Calculated properties

With r2SCAN+rVV10, we obtain for AlKTe$_2$ (C2/c) a hole mass (along a) of 0.87 m_e and a hole mass (along b) of 0.87 m_e. With HSE, we obtain for CaMoO$_6$Se (P-1) a calculated band gap of 3.4 eV. With r²SCAN, we obtain for ordered YSe$_{0.75}$S$_{0.25}$ (Pm-3m) a reflectance (450 nm) of 25 %, a reflectance (550 nm) of 67 %, a reflectance (633 nm) of 81 % and a reflectance (650 nm) of 83 %. With r2SCAN+rVV10, we obtain for RbAuBr3 (C2/m) an electrons per atom (filled shells, Rb 4p) of 6.0, a band centre from the valence band top (filled shells, Rb 4p) of -10.10 eV, an electrons per atom (filled shells, Au 5d) of 9.4, a band centre from the valence band top (filled shells, Au 5d) of -3.37 eV, an electrons per atom (filled shells, Br 4p) of 5.5 and a band centre from the valence band top (filled shells, Br 4p) of -2.30 eV. Calculations on ScTeZn (R-3m) with r2SCAN+rVV10 yield an energy of formation of -0.9 eV per atom. Calculations on GeKSe$_4$Sm (P2$_1$) with r2SCAN+rVV10 shifted to the HSE06 gap yield a refractive index at 589 nm (perpendicular to the ab plane) of 2.46, a refractive index at 589 nm (along b) of 2.61 and a refractive index at 589 nm (along a) of 2.65. With HSE, we obtain for Ag$_2$EuGeSe$_4$ (I222) a calculated band gap of 0.6 eV. With r2SCAN+U+rVV10, we obtain for CaCl$_5$LiMn (C2/c) an energy above hull of 99 meV/atom and a density of 2.03 g/cm³. With r2SCAN+U, we obtain for CsBa2Co2F11 (I-4m2) a nearest neighbours (Co–F) of 1.90 Å, a nearest neighbours (Ba–F) of 2.76 Å and a nearest neighbours (Cs–F) of 3.10 Å. With r²SCAN, we obtain for GaO$_6$PaSr$_2$ (P2$_1$/c) a mean Bader basin volume (Sr) of 16.4 Å³, a mean Bader basin volume (Ga) of 7.1 Å³, a mean Bader basin volume (Pa) of 15.1 Å³ and a mean Bader basin volume (O) of 13.8 Å³. Calculations on Pt7In (Fm-3m) with r²SCAN yield a unscreened plasma energy of free electrons of 5.85 eV, a plasmonic quality −ε1/ε2 at 633 nm of 0.90, a sunlight absorbed by an opaque piece of 25 %, a daylight through a 10 nm film of 25 % and a mean interband ε2 from 800 to 2500 nm of 53. With r²SCAN, we obtain for Mg$_8$PdSi$_2$ (C2/m) an interband ε2 (3 eV) of 16 and an interband ε2 (5 eV) of 3.6.